DFT results

According to DFT-r2SCAN, TiPtAl in P63/mmc has a density of 9.76 g/cm³, an energy above competing phases of 9 meV/atom, a cohesive energy of 5.64 eV/atom and a states at Fermi level of 0.48 per eV per atom.
According to DFT-r2SCAN, ScWB₃ in Cmcm, no. 63 has a density of 8.74 g/cm³, an energy above competing phases of 39 meV/atom, a cohesive energy of 6.84 eV/atom and a states at Fermi level of 0.16 per eV per atom.
At the DFT-r2SCAN level, ZrVSi in P4/nmm, no. 129 shows a density of 5.78 g/cm³, an energy above competing phases of -68 meV/atom, a cohesive energy of 5.82 eV/atom and a states at Fermi level of 0.43 per eV per atom.
According to DFT-r2SCAN, Zr₈Pt₂₄B in P4mm, no. 99 (spin polarisation off) has a density of 16.92 g/cm³, a cohesive energy of 6.68 eV/atom and a states at Fermi level of 0.362 per eV per atom.
According to DFT-r2SCAN, Nb₇IrGa₂₄ in P4/mmm, no. 123 has a density of 8.36 g/cm³, an energy above competing phases of 71 meV/atom, a cohesive energy of 4.04 eV/atom and a states at Fermi level of 0.28 per eV per atom.
According to r2SCAN+rVV10, Pr3GeCl3 in I4132 has a density of 4.95 g/cm³, an energy above competing phases of -32 meV/atom and a states at Fermi level of 0.30 per eV per atom.
At the DFT-r2SCAN level, V₅W₅Si₆ in Cm, no. 8 shows a density of 10.18 g/cm³, an energy above competing phases of 41 meV/atom, a cohesive energy of 6.11 eV/atom and a states at Fermi level of 0.63 per eV per atom.
According to r2SCANh, ordered Zr₀.₅Ti₁.₅InN in P3m1, no. 156 has a density of 6.81 g/cm³ and an energy above competing phases of 20 meV/atom.
At the DFT-r2SCAN level, cubic perovskite potassium zinc trifluoride shows a density of 4.04 g/cm³, an energy above competing phases of -22 meV/atom and a cohesive energy of 3.81 eV/atom. When it is measured, the density is 4.024 g/cm³ (cubic perovskite, 295 K, X-ray density).
According to DFT-r2SCAN, Nb6Pd7 in R-3m (no spin) has a density of 10.16 g/cm³, a cohesive energy of 5.33 eV/atom and a states at Fermi level of 1.111 per eV per atom.
At the r2SCAN+rVV10 level, Rb₂AgNbSe₄ in Fddd, no. 70 shows a density of 4.50 g/cm³, an energy above competing phases of -25 meV/atom and a cohesive energy of 3.87 eV/atom.
According to optB86b-vdW, RbInO in C2/m, no. 12 has a density of 4.86 g/cm³ and an energy above competing phases of -4 meV/atom.
At the DFT-r2SCAN level, DyNiGa₅ in P4/mmm, no. 123 shows a density of 7.92 g/cm³, an energy above competing phases of 10 meV/atom and a states at Fermi level of 0.36 per eV per atom.
According to r2SCAN+U, ZnMnSi₂O₆ in P2₁/c, no. 14 has a density of 4.13 g/cm³ and an energy above competing phases of 20 meV/atom.
According to DFT-r2SCAN, LaPdAs in P63/mmc has a density of 7.90 g/cm³, an energy above competing phases of -51 meV/atom, a cohesive energy of 5.03 eV/atom and a states at Fermi level of 0.11 per eV per atom.
According to r2SCAN+rVV10, RbNdS₂ in R3̄m, no. 166 has a density of 4.19 g/cm³ and an energy above competing phases of -160 meV/atom.
According to DFT-r2SCAN, In₂SnTe in P4̄m2, no. 115 has a density of 5.40 g/cm³, a cohesive energy of 2.81 eV/atom and a states at Fermi level of 0.003 per eV per atom.
At the DFT-r2SCAN level, MnP-type CrP in Pnma (no spin) shows a density of 5.76 g/cm³, a cohesive energy of 3.87 eV/atom and a states at Fermi level of 0.654 per eV per atom. As measured, CrP (Pnma) has a density of 5.49 g/cm³ (X-ray).
At the DFT-r2SCAN level, KTaWO₆ in Ima2, no. 46 shows a density of 5.88 g/cm³, an energy above competing phases of -10 meV/atom and a cohesive energy of 6.45 eV/atom.
At the DFT-r2SCAN level, Li2BaBi2 in I4/mmm shows a density of 6.47 g/cm³, an energy above competing phases of 12 meV/atom, a cohesive energy of 2.77 eV/atom and a states at Fermi level of 0.13 per eV per atom.
At the DFT-r2SCAN level, LaNi in Cmcm shows a density of 7.21 g/cm³, an energy above competing phases of -15 meV/atom, a cohesive energy of 4.56 eV/atom and a states at Fermi level of 0.79 per eV per atom.
According to r2SCAN+rVV10, γ-tungstia has a density of 7.50 g/cm³, an energy above competing phases of -55 meV/atom and a cohesive energy of 6.57 eV/atom. In experiments on WO3 (P21/c), the density is 7.16 g/cm³ and the cohesive energy is 2439.8 kJ/mol, or 6.3217 eV per atom (enthalpy of atomisation at 298.15 K).
According to r2SCAN+U, Sr₇Cu₁₆CoO₂₄ in P1, no. 1 has a density of 5.52 g/cm³ and an energy above competing phases of 46 meV/atom.
According to DFT-r2SCAN, Li₇Ba₂NiN₄ in Imm2, no. 44 has a density of 3.60 g/cm³, an energy above competing phases of 14 meV/atom, a cohesive energy of 3.27 eV/atom and a states at Fermi level of 0.06 per eV per atom.